Task: estimate the r²SCAN result for ZrWSb2O2 (Cm, No. 8).
Answer: calculated bandgap energy 0.00 eV

Q: What does HSE03 give for Hf3PtS3Se5 (P3m1)?
A: The calculated bandgap energy is 0.49 eV.